Calculations on SnCu2 [I4/mmm] with PET-MAD-S 1.6 (machine-learned potential) yield a C11 of 90.02 GPa, a C12 of 92.17 GPa, a C13 of 83.13 GPa, a C33 of 226.0 GPa and a C44 of 47.12 GPa.
Calculations on HfTiSi [R3m] with PET-OMat-S (machine-learned potential) yield a C11 of 105.9 GPa, a C12 of 109.5 GPa, a C13 of 77.99 GPa, a C33 of 168.1 GPa and a C44 of 79.83 GPa.
Calculations on CoAgAl₂ [Fm3̄m] with EAM (force field) yield a C11 of 25.36 GPa, a C12 of 79.58 GPa and a C44 of 27.17 GPa.
With MACE-MPA-0 (machine-learned potential), we obtain for Au2AgSn [P-6m2] a C11 of 66.17 GPa, a C12 of 76.68 GPa, a C13 of 61.66 GPa, a C33 of 117.9 GPa and a C44 of 20.16 GPa.
With PET-OMAD-S (machine-learned potential), we obtain for CsCl-type LaTl [Pm-3m] a C11 of 33.30 GPa, a C12 of 57.36 GPa and a C44 of 25.12 GPa.
With DFT-PBEsol, we obtain for Nb3Au5 [Im-3m] (remark: doubtful: the cell is unstable against strain in DFT) a C11 of 151.8 GPa, a C12 of 207.9 GPa and a C44 of 64.28 GPa.
With PET-OMat-S (machine-learned potential), we obtain for CaGeN₂ [R3̄m] (remark: doubtful: the cell is unstable against strain in DFT) a C11 of 59.06 GPa, a C12 of 45.76 GPa, a C13 of 40.41 GPa, a C33 of 204.1 GPa and a C44 of -76.53 GPa.
Calculations on PdCu2Sn [P-6m2] with DFT-PBEsol (remark: doubtful: the cell is unstable against strain in DFT) yield a C11 of 107.3 GPa, a C12 of 150.2 GPa, a C13 of 92.62 GPa, a C33 of 167.6 GPa and a C44 of 28.35 GPa.
With PET-OMat-S (machine-learned potential), we obtain for ScAuC [P6₃mc] a C11 of 145.8 GPa, a C12 of 147.1 GPa, a C13 of 74.70 GPa, a C33 of 121.8 GPa and a C44 of 55.28 GPa.
Calculations on Ni2AgIn [Fm-3m] with PET-OMat-S (machine-learned potential) yield a C11 of 121.9 GPa, a C12 of 133.0 GPa and a C44 of 80.34 GPa.
With PET-OMat-S (machine-learned potential), we obtain for TaRuAgAl [I4̄m2] (remark: doubtful: the cell is unstable against strain in DFT) a C11 of 193.9 GPa, a C12 of 224.7 GPa, a C13 of 141.8 GPa, a C33 of 216.8 GPa and a C44 of 52.31 GPa.
Calculations on CdAuSn [P6₃/mmc] with MACE-MPA-0 (machine-learned potential) (remark: doubtful: the cell is unstable against strain in DFT) yield a C11 of 15.17 GPa, a C12 of 94.73 GPa, a C13 of 48.04 GPa, a C33 of 79.04 GPa and a C44 of -0.95 GPa.
With DFT-PBEsol, we obtain for sodium azide (NaN₃) [R3̄m] (1.5 GPa) a C11 of 42.05 GPa, a C12 of 19.23 GPa, a C13 of 28.32 GPa, a C33 of 113.9 GPa and a C44 of -7.85 GPa.
Calculations on PbZnS₂ [P4̄m2] with PET-OMat-S (machine-learned potential) yield a C11 of 61.40 GPa, a C12 of 28.29 GPa, a C13 of 43.79 GPa, a C33 of 75.46 GPa and a C44 of -21.87 GPa.
Calculations on TaWNb₂ [F4̄3m] with SevenNet-l3i5 (machine-learned potential) yield a C11 of 268.9 GPa, a C12 of 182.1 GPa and a C44 of -3.73 GPa.
Calculations on TiTaSi₂ [P4/mmm] with DFT-PBEsol (remark: doubtful: the cell is unstable against strain in DFT) yield a C11 of 287.8 GPa, a C12 of 76.36 GPa, a C13 of 130.4 GPa, a C33 of 274.2 GPa and a C44 of 59.49 GPa.
With PET-MAD-S 1.6 (machine-learned potential), we obtain for SbAl₂P₂As [P3m1] (remark: doubtful: the cell is unstable against strain in DFT) a C11 of 107.6 GPa, a C12 of 39.52 GPa, a C13 of 21.23 GPa, a C33 of 89.07 GPa and a C44 of -23.59 GPa.
With DFT-PBEsol, we obtain for LuPd₂Sb [Fm3̄m] (remark: doubtful: the cell is unstable against strain in DFT) a C11 of 116.0 GPa, a C12 of 136.4 GPa and a C44 of 50.05 GPa.
Calculations on TiTaCu₂ [P6̄m2] with PET-OMAD-S (machine-learned potential) yield a C11 of 150.1 GPa, a C12 of 175.5 GPa, a C13 of 109.8 GPa, a C33 of 236.8 GPa and a C44 of 35.82 GPa.
Calculations on CsCl-type MgPd [Pm3̄m] with EAM (force field) yield a C11 of 93.07 GPa, a C12 of 102.1 GPa and a C44 of 72.29 GPa.
With DFT-r2SCAN, we obtain for TiWRuAl [F4̄3m] (remark: doubtful: the cell is unstable against strain in DFT) a C11 of 184.1 GPa, a C12 of 222.7 GPa and a C44 of 30.07 GPa.
With PET-OMAD-S (machine-learned potential), we obtain for LaZn [Pm3̄m] a C11 of 45.09 GPa, a C12 of 53.06 GPa and a C44 of 29.65 GPa.
Calculations on Ti₂IrAl [P4/mmm] with DFT-r2SCAN (remark: doubtful: the cell is unstable against strain in DFT) yield a C11 of 129.8 GPa, a C12 of 226.9 GPa, a C13 of 137.4 GPa, a C33 of 236.8 GPa and a C44 of 75.25 GPa.
Calculations on BaV₂H₂ [P3̄m1] with MACE-MPA-0 (machine-learned potential) yield a C11 of 61.03 GPa, a C12 of 52.13 GPa, a C13 of 41.05 GPa, a C33 of 53.94 GPa and a C44 of 10.51 GPa.
With PET-MAD-S 1.6 (machine-learned potential), we obtain for PtAg [P4/mmm] (at the lattice parameters of PtZn) a C11 of 304.3 GPa, a C12 of 265.5 GPa, a C13 of 320.0 GPa, a C33 of 332.4 GPa and a C44 of 177.1 GPa.
With PET-OMAD-S (machine-learned potential), we obtain for TaNbAg₂ [P4/mmm] a C11 of 236.4 GPa, a C12 of 114.8 GPa, a C13 of 120.4 GPa, a C33 of 227.1 GPa and a C44 of 84.66 GPa.
Calculations on Mg₃S₂ [R32] with DFT-PBEsol (remark: doubtful: the cell is unstable against strain in DFT) yield a C11 of 69.75 GPa, a C12 of 44.09 GPa, a C13 of 20.33 GPa, a C33 of 126.5 GPa and a C44 of -55.22 GPa.
Calculations on CuWMoAl [F4̄3m] with SevenNet-l3i5 (machine-learned potential) yield a C11 of 179.4 GPa, a C12 of 180.3 GPa and a C44 of 61.25 GPa.
Calculations on Zn3Au [Fm-3m] with DFT-PBEsol (remark: doubtful: the cell is unstable against strain in DFT) yield a C11 of 98.85 GPa, a C12 of 126.6 GPa and a C44 of 51.05 GPa.
Calculations on Zr₃CN [R3m] with DFT-PBEsol (remark: doubtful: the cell is unstable against strain in DFT) yield a C11 of 351.6 GPa, a C12 of 80.95 GPa, a C13 of 86.09 GPa, a C33 of 317.2 GPa and a C44 of -33.31 GPa.
With DFT-PBEsol, we obtain for LiN3 [R-3m] (remark: doubtful: the cell is unstable against strain in DFT) a C11 of 58.38 GPa, a C12 of 19.07 GPa, a C13 of 17.54 GPa, a C33 of 166.1 GPa and a C44 of -15.34 GPa.
Calculations on ScGaN₂ [R3̄m] (at the lattice parameters of ScInN₂) with PET-OMAD-S (machine-learned potential) yield a C11 of 251.9 GPa, a C12 of 68.92 GPa, a C13 of 11.57 GPa, a C33 of 287.6 GPa and a C44 of 21.01 GPa.